DFT results

otherwise H-terminated Si(001)-(2×1), reaction GeH3Cl(g) → GeH3* + Cl* (dissociative adsorption) at neighbouring atoms of two dimers in one row (bare Si and bare Si), 2.36 nm² surface cell by HSE06-D3(BJ)//r2SCAN+rVV10 (remark: not checked against measurements) => adsorption energy before reaction (negative if bound) -0.61 eV, reaction energy (from the separated reactants to the product) -3.10 eV
clean a-Al2O3 surface, etch step ClF3(g) → ClF2 (on 1 Al and 1 O) + F (on 1 Al) (ClF3 breaking its Cl-F bond), 1.11 nm² surface cell by RPBE//r2SCAN+rVV10 (remark: not checked against measurements; one patch of a glass that a learned potential made) => adsorption energy before reaction (negative if bound) -0.14 eV
(101) face of α-cristobalite (SiO2) bearing 4.9 single silanols (≡Si–OH) per square nanometre, reaction O-AlMeCl* + H2O2 → O-AlCl(OMe)* + H2O (oxidant's insertion; following O-H* + AlMe2Cl → O-AlMeCl* + CH4; the grafted Al is bonded to one O and one OH of the surface), 1.63 nm² supercell by r2SCAN+rVV10 (remark: not checked against measurements) => adsorption energy before reaction (negative if bound) -0.93 eV, reaction energy (from the separated reactants to the separated products) -3.82 eV, reaction energy (from the separated reactants to the separated products, at the best site found) -4.00 eV, reaction energy (from the separated reactants to the adsorbed products, before desorption) -4.42 eV, desorption energy of the gaseous product 0.60 eV
hydrogen-terminated Ge(110) surface, reaction Ga(CH3)3(g) + H* → Ga(CH3)2* + CH4(g) (exchange with a surface group; the two bonds swap partners) at a surface Ge atom, 1.36 nm² surface cell by r2SCAN+rVV10 (remark: not checked against measurements) => adsorption energy before reaction (negative if bound) -0.43 eV, reaction energy (from the separated reactants to the separated products) -1.07 eV, reaction energy (from the separated reactants to the adsorbed products, before desorption) -1.22 eV, desorption energy of the gaseous product 0.15 eV